Simulation summary

Formula, System, Functional, Remark, Result
Ir(acac)3* → Ir(acac)2* + acac* on Si-precovered Ir(111) (7.4 Si/nm²), "1.61 nm² cell, acac: acetylacetonate", RPBE//rev-vdW-DF2, DFT didn't follow the whole path, forward activation barrier from the adsorbed reactant 1.26 eV; ETS − E(gas-phase reactant) 1.13 eV
HCHO* → CH2* + O* on Mo(110) precovered with 1.7 C6H6/nm², 1.75 nm² cell, rev-vdW-DF2, this method missed its lab check on clean surfaces' barriers, forward activation barrier from the adsorbed reactant 0.44 eV; reverse activation barrier from the separately adsorbed products 2.04 eV
surface reaction SiHCl3* → SiCl3* + H* on the (110) face of CsCl-type RuSi with mixed Ru–Si termination and 6.2 preadsorbed CO per nm², 0.97 nm² cell, rev-vdW-DF2, this method missed its lab check on clean surfaces' barriers; DFT didn't follow the whole path, forward activation barrier from the adsorbed reactant 0.29 eV; ETS − E(gas-phase reactant) -0.19 eV
reaction Ru(CH2CHCH2)2(cod)* → Ru(CH2CHCH2)(CH2CHCH)(cod)* + H* on Ru(0001) precovered with 1.9 CH2CHCH2 per nm², "1.59 nm² cell, cod: 1,5-cyclooctadiene", r2SCAN+rVV10//rev-vdW-DF2, the same calculation in rev-vdW-DF2 missed its lab check on clean surfaces' barriers, "forward activation barrier from the adsorbed reactant 0.14 eV; change in transition-state energy from the clean surface, with both energies relative to the gas 0.19 eV"
reaction Ni(CH2CHCH2)(Cp)* → Ni(CH2CHCH)(Cp)* + H* on Ni-terminated δ-Ni2Si(100) (axes b < a < c) precovered with 1.9 CH2CHCH2 per nm², 1.05 nm² cell, RPBE//rev-vdW-DF2, "the layer rearranges into a higher form than its reference, and a lower one may exist; an adsorbate's ring lies on the surface, and has nearly left its metal; the reactant is unbound in this method, so this means little", forward activation barrier from the adsorbed reactant 0.63 eV
the reaction SiH2I2* → SiHI2* + H* on Si-terminated C54-TiSi2(111) precovered with 8.8 Si per nm², 1.36 nm² cell, RPBE//rev-vdW-DF2, "the reactant is unbound in this method, so this means little", forward activation barrier from the adsorbed reactant 1.00 eV
decomposition of chemisorbed or physisorbed CH2C(O)CHC(CH)O to surface-bound CH2CCHC(CH)O and O on Al/Ru-terminated RuAl(110), -, r2SCAN+rVV10//rev-vdW-DF2, the same calculation in rev-vdW-DF2 missed its lab check; the slab's lower magnetic state isn't used, forward activation barrier from the adsorbed reactant 0.80 eV
dissociation of adsorbed CH3CHCH2 into CH2CHCH2* and H* on Al-terminated NiAl(100), -, RPBE//rev-vdW-DF2, -, forward activation barrier from the adsorbed reactant 1.06 eV; ETS − E(gas-phase reactant) 0.06 eV